DFT results

Compound & Symmetry & Case & Method & Result \\
\hline
BiRhTe & P213 & - & r2SCAN meta-GGA & mean atomic volume 24 Å^3/atom \\
Li$_2$TbGa & Fm-3m, #225 & temperature: 300 & r2SCAN meta-GGA & undoped Seebeck coefficient at 300 K on which both scattering models agree -18 μV/K \\